Simulation summary

HfNbCS in No. 164
functional: rev-vdW-DF2
mean density of states in a window of roughly ±0.4 eV centred on E_F: 0.335 states/eV per atom